Calculated properties

PBEsol predicts that the Rh vacancy at the Al-terminated RhAl(210) surface (CsCl structure) (non-reconstructed surface, lowest-γ termination) (remark: the same calculation in r2SCAN missed its lab check on pure metals' adatoms) has a migration energy along [001] of 1.94 eV and a ΔE_f + ΔE_m for diffusive transport along [001], stoichiometric crystal at 300 °C of 2.87 eV.
HSE06 on r²SCAN geometries gives Co interstitial migration in TaN [P-6m2, no. 187] (remark: not checked against measurements; a hybrid on so coarse a k-mesh is unreliable in a metal) an activation energy for migration in three dimensions of 4.57 eV.
r2SCAN predicts that Ta interstitial migration in Ge (path: the lowest for long-range travel, charge +1) has a migration barrier E_m of 1.07 eV.
PBEsol gives Ge interstitial migration in bixbyite In2O3 [Ia-3, no. 206] (path: the lowest for long-range travel, charge +4) (remark: depends on the cell's size; not checked against measurements) a migration barrier E_m of 1.06 eV.
r2SCAN gives Ru interstitial migration in Ti2CN [I4_1/amd, no. 141] (alloy with an ordered atomic arrangement) (remark: not checked against measurements) a migration energy along [100] of 0.79 eV, an activation energy for migration in three dimensions of 0.98 eV and a formation energy of the highest transition state for Ru migration, referenced to bulk Ru of 9.68 eV.
PBEsol on r²SCAN geometries predicts that Ge interstitial migration in TiSi2 [Fddd, no. 70] (lattice parameters a < b < c) (remark: not checked against measurements) has a migration energy along [100] of 0.65 eV, an activation energy for migration in three dimensions of 0.89 eV and a formation energy of the highest transition state for Ge migration, referenced to bulk Ge of 3.30 eV.
RPBE gives diffusion of the Al vacancy along the Σ5 (210)[001] symmetric tilt grain boundary in CsCl-type RuAl (remark: not checked against measurements) a migration energy along [001] of 1.35 eV and a migration energy along [1-20] of 2.54 eV.
r2SCAN predicts that vacancy-mediated migration of Zn in TiAl3 [I4/mmm, no. 139] (replacing aluminum, with an aluminum-site vacancy as its partner) (remark: not checked against measurements; an upper bound; activation energies built on it missed their lab check) has a migration energy in the (001) plane of 1.13 eV, an upper bound on the migration barrier for three-dimensional diffusion of 1.56 eV and a highest saddle-point energy for solute jumps, relative to the most stable solute–vacancy pair of 1.10 eV.
RPBE gives diffusion of the interstitial O along the Σ3 (111)[1-10] symmetric tilt grain boundary in CsCl-type IrAl (remark: not checked against measurements) a migration energy along [1-10] of 0.53 eV, a migration energy along [11-2] of 0.53 eV, a lowest activation energy for migration along the boundary minus that in the bulk of 0.29 eV and a migration barrier in the easiest direction minus the bulk's, plus the segregation energy of -1.94 eV.
RPBE gives V_Hf on the Hf/Si-terminated (211) surface of CuAl2-type Hf2Si (non-reconstructed surface, lowest-γ termination) (remark: the same calculation in r2SCAN missed its lab check on pure metals' adatoms; its lowest form is Si vacancy plus Si on Hf's site; this ideal face wouldn't be stable in equilibrium) a migration energy along [-111] of 2.16 eV, a ΔE_f + ΔE_m for diffusive transport along [-111], stoichiometric crystal at 300 °C of 2.71 eV and an energy barrier for migration parallel to [-111] from the lowest metastable minimum on the path of 2.00 eV.
PBEsol gives V_Sc on the Sc/Si-terminated (010) surface of CrB-type ScSi (non-reconstructed surface, lowest-γ termination) (remark: the same calculation in r2SCAN missed its lab check on pure metals' adatoms) a migration energy along [001] of 3.01 eV, a ΔE_f + ΔE_m for diffusive transport along [001], stoichiometric crystal at 300 °C of 3.73 eV, a barrier height for migration crosswise to [001] of 3.19 eV and an activation energy for diffusion perpendicular to [001] (formation + migration), stoichiometric crystal at 300 °C of 3.90 eV.
r2SCAN gives H interstitial migration in Au (path: the lowest for long-range travel) a migration barrier E_m of 0.17 eV.